Calculated properties

Calculations on the recoil ejection of Hf from the surface of rearranged form of bare monoclinic HfO2(001) (single recoil event of 15.09 eV, Hf knocked outward at 0° to the surface normal, starting 0.92 Å below the highest atom, 5 Hf-O bonds to the substrate, 1.06 nm² supercell at 0 K) with r²SCAN molecular dynamics (remark: may be off, as the trajectory didn't conserve energy well) yield a Hf rise (t = 136.87 fs) of 3.54 Å, a Hf rise (t = 174.1 fs) of 4.03 Å and a Hf rise (t = 217.67 fs) of 4.53 Å.